Calculated properties

Crystal & Space group & Method & Lowest optical phonon at the zone centre (negative if imaginary) [cm⁻¹] \\
\hline
CaCu₂In intermetallic & R3̄m & MACE-MPA-0 (machine-learned potential) & 41.77 \\
cadmium rhodium telluride CdRhTe & F4̄3m & SevenNet-l3i5 (machine-learned potential) & 109.5 \\